Calculated properties

Compound, System, Method, Remark, "log₁₀ of the reaction probability per gas-surface collision at 300 °C, without blocking by the layer"
reaction Ir(MeCp)(cod)* → Ir(cyclo[C(CH2)CHCHCHCH])(cod)* + H* on Ir(111) precovered with 5.6 CO per nm², "1.61 nm² cell, cod: 1,5-cyclooctadiene", harmonic transition-state theory on rev-vdW-DF2, "this method missed its lab check on clean surfaces' barriers; any barrier to entering the layer is left out; may be too fast, as any rise to the separated fragments isn't counted", -1.7